{"compound": "ordered NbMo₀.₅W₂.₅", "space_group": "Immm, orthorhombic", "method": "DFT-HSE06", "calculated band gap [eV]": 0.00}
{"compound": "ZnPt₆La₂", "system": "(0001)-oriented slab, about 12 Å thick (on the ordered crystal's own axes)", "method": "vdW-DF-cx", "calculated band gap [eV]": 0.00}
{"compound": "Ni₅Ge", "space_group": "Cmme, orthorhombic", "method": "DFT-HSE06", "calculated band gap [eV]": 0.00}
{"compound": "RuSc₂GeSi", "space_group": "C2/m, monoclinic", "method": "DFT-r2SCAN", "calculated band gap [eV]": 0.00}
{"compound": "K2TiBr4I2", "space_group": "C2/m", "system": "(001) surface, 18.7 Å film", "method": "DFT-HSE06", "calculated band gap [eV]": 2.42}
{"compound": "AlB₂P₂As", "space_group": "C2, monoclinic", "system": "(100) surface plane, 10.3 Å film", "method": "vdW-DF3-opt1", "calculated band gap [eV]": 0.57}
{"compound": "Mg2Al2Se3Te2", "space_group": "P-3m1", "system": "sheet, 2 layers", "method": "HISS", "calculated band gap [eV]": 3.00}
{"compound": "Rb2VCl3F", "space_group": "Immm", "method": "DFT-HSE06", "remark": "not the ground state", "calculated band gap [eV]": 3.23}
{"compound": "Rh₃Pu", "space_group": "Pm3̄m, cubic", "method": "SCAN+rVV10", "calculated band gap [eV]": 0.00, "measured": "band gap = 0 eV (AuCu3 type, metallic, no gap)"}
{"compound": "Li₄S₃OH₄", "space_group": "Pm, monoclinic", "method": "revM06", "calculated band gap [eV]": 5.65}
{"compound": "BiAu₂AgCa₄", "space_group": "R3̄m, rhombohedral", "method": "DFT (LDA)", "calculated band gap [eV]": 0.00}
{"compound": "IrSc₂Mg", "space_group": "P4/mmm, tetragonal", "system": "(110) surface plane, 8.8 Å film", "method": "DFT-r2SCAN", "calculated band gap [eV]": 0.00}